Computed values

Q: What does DFT-r2SCAN give for the carbon-phosphorus pair (C_Si–P_Si) in 3C-SiC (#216) (3C polytype, charge +1, Cs symmetry, local vibrational mode: the 6th highest of 6, mainly a stretch of C-C, in a phonon gap) (remark: its lab check passed, but had no case like this)?
A: The isotope shift of the harmonic wavenumber (¹³C in place of ¹²C at the defect's C) is -2.5 cm-1 and the isotope shift of the harmonic wavenumber (¹³C in place of ¹²C at a C 1.69 Å from the defect's C) is -14.7 cm-1.

Task: estimate the DFT-r2SCAN result for Be on Ga's site next to S on N's site in wurtzite GaN (P63mc) (charge 0, Cs symmetry, local vibrational mode: the 2nd highest of 5, in a phonon gap) (remark: its lab check passed, but had no case like this).
Answer: isotope shift of the harmonic wavenumber (¹⁵N in place of ¹⁴N at an N 1.76 Å from the defect's Be) -4.3 cm-1

Task: estimate the DFT-r2SCAN result for the fluorine-oxygen pair (F_i–O_i) in diamond-cubic Ge (#227) (at the measured lattice, charge -1, Cs symmetry, local vibrational mode: the highest of 2, an asymmetric Ge-O-Ge stretch) (remark: the cell may be too small).
Answer: isotope shift of the harmonic wavenumber (¹⁸O in place of ¹⁶O at the defect's O) -42.4 cm-1

Task: estimate the DFT-r2SCAN result for carbon at an interstitial site in ZB GaAs (charge 0, Cs but nearly C2v symmetry, local vibrational mode: the 2nd highest of 2) (remark: the ground state's spin is unsure).
Answer: isotope shift of the harmonic wavenumber (¹³C in place of ¹²C at the defect's C) -25.8 cm-1

Q: What does DFT-r2SCAN give for the aluminum-nitrogen pair (Al_Zr–N_O) in ordered Hf0.5Zr0.5O2 (#7) (polar orthorhombic phase, Hf and Zr in alternate (001) planes, charge +1, at a 3-fold site of O, C1 symmetry, local vibrational mode: the only one, mainly a stretch of O-N) (remark: its lab check passed, but had no case like this)?
A: The isotope shift of the harmonic wavenumber (¹⁵N in place of ¹⁴N at the defect's N) is -15.1 cm-1 and the isotope shift of the harmonic wavenumber (¹⁸O in place of ¹⁶O at an O 1.43 Å from the defect's N) is -25.4 cm-1.